Calculated properties

Compound	System	Method	Remark	Net Si growth per cycle (200 °C) [atoms/nm²]	Net Ti growth per cycle (200 °C) [atoms/nm²]
thermal ALD of TiSi2 on Si-terminated C49-TiSi2(021) (axes a < c < b) from Ti(N(CH3)2)2Cl2, then SiH2I2	doses: 10 Pa for 2 s then 100 Pa for 10 s, with 5 s purges	a mean-field microkinetic model on optB88-vdW//rev-vdW-DF2 (worse than guessing on published processes)	this model missed its lab check; growth from the precursor alone may be false; the model has no sink for the precursor's carbon, so any that stays limits growth; some by-products' volatility is assumed; no growth of TiSi2, with solid Si3N4 favoured; that may be false, as this functional puts deposition too far uphill	0.00	0.00